First-principles data

| Formula | System | Theory | Al–N distance in the transition state, breaking bond [Å] | Magnitude of the imaginary vibrational wavenumber at the saddle point, slab kept rigid [cm^-1] | Total net Bader charge of the adsorbed species in the TS geometry [e] | ZPE correction to the forward barrier [eV] |
|---|---|---|---|---|---|---|
| the reaction Al(N(CH3)2)2(Me-amd)* → Al(N(CH3)2)(Me-amd)* + N(CH3)2* on Al/Cu-terminated θ-CuAl2(101) | Me-amd: N,N'-dimethylacetamidinate | rev-vdW-DF2 | 2.92 | 124 | -0.40 | -0.12 |